Calculated properties

crystal  system  method  remark  reactive adsorption energy E_ads vs. gas-phase adsorbate (more negative = stronger binding) [eV]
hexafluoroacetylacetone (enol) adsorbed on fluorinated bixbyite In2O3(111), with 3.4 bridging F per nm²  coverage 0.56 per nm², reacted: split into C5HO2F6 (on In) and H (on O), 1 O-H bond opened  ωB97M-V//r²SCAN+rVV10  not checked against measurements; other products may be lower  -2.05
F2 adsorbed on fluorinated rutile TiO2(110) with 5.2 terminal and 5.2 bridging F per nm²  coverage 0.87 per nm², reacted: split into 2 × F (on Ti), 1 F-F bond opened  rev-vdW-DF2//r²SCAN+rVV10  not checked against measurements; depends on the slab's thickness; the surface is metastable, as it has a lower form; other products may be lower  -1.76
ZnEt2 adsorbed on fluorinated rutile SnO2(110), with 4.7 terminal F and 4.7 bridging F per nm²  coverage 0.78 per nm², reacted: its Zn on 2 F and 1 O, rearranged, and in the adsorbate 2 Zn-C bonds opened and 1 Zn-H and 1 C-C bonds formed  RPBE-D3//r²SCAN+rVV10  not checked against measurements; electrons probably enter the slab's conduction band, so it's sensitive to the cell and method; depends on the slab's thickness; other products may be lower  -2.52
O2 on clean Ru(10-10)  coverage 1.09 per nm², reacted: split into 2 × O (on Ru), 1 O-O bond opened  r²SCAN+rVV10  this method missed its lab check; other products may be lower  -5.92
SiH3(NMe2) adsorbed on bare 4H-SiC(11-20)  coverage 0.93 per nm², reacted: split into SiC2H8N (on C and Si) and H (on Si), 1 Si-H bond opened  r²SCAN+rVV10  this method missed its lab check; other products may be lower  -4.44
SiHMe3 adsorbed on bare bixbyite Y2O3(111)  coverage 0.52 per nm², reacted: split into SiC3H9 (on O) and H (on Y), 1 Si-H bond opened  ωB97M-V//r²SCAN+rVV10  not checked against measurements; other products may be lower  -2.32
Si2Cl6 on GaN(0001) terminated by a 3:1 mix of OH and H2O on the top Ga atoms  coverage 0.95 per nm², reacted: split into Si2O2H2Cl4 (with H2O2 from the surface, unbound) and 2 × Cl (on Ga), 2 Si-Cl bonds opened  RPBE-D3//r²SCAN+rVV10  not checked against measurements; the slab has an unscreened polarization field; the surface is metastable, as it has a lower form; other products may be lower  -1.88
O2 adsorbed on the clean adatom–rest-atom reconstructed Ge(111)-(2×2) surface  coverage 0.60 per nm², reacted: 2 of its O on 1 Ge, inserted into a surface bond, and in the surface 1 Ge-Ge bond opened  HSE06-D3//r²SCAN+rVV10  the same calculation in r2SCAN+rVV10 missed its lab check; other products may be lower  -1.88